ωB97M-V//r²SCAN+rVV10 run on α-cristobalite SiO2(101) with 4.9 single silanols per nm², reaction O-Mo(NMe2)3* + H2O → O-Mo(NMe2)2(OH)* + HNMe2 (co-reactant's ligand exchange; following O-H* + Mo(NMe2)4 → O-Mo(NMe2)3* + HNMe2; the grafted Mo is bonded to one O of the surface), 1.63 nm² cell (remark: r2SCAN+rVV10 missed its lab check on barriers; a lower path may exist) finished: activation barrier (from the adsorbed state) = 0.24 eV, transition-state energy (relative to the separated reactants) = -0.34 eV
ωB97M-V//r²SCAN+rVV10 run on H-covered Si(001)-2×1 with rebonded SB steps, reaction Si3H8(g) + H* → Si2H5* + SiH4(g) (exchange with a surface group; the molecule's Si atom gives one of its own H atoms to the leaving group, and takes the surface's) at a surface Si atom that is rebonded to a step, 4.73 nm² cell (remark: not checked against measurements) finished: activation barrier (from the adsorbed state) = 1.75 eV, transition-state energy (relative to the separated reactants) = 1.16 eV, reverse barrier (from the adsorbed products) = 1.98 eV, overall barrier (largest rise from any state to a later one, desorption included) = 1.75 eV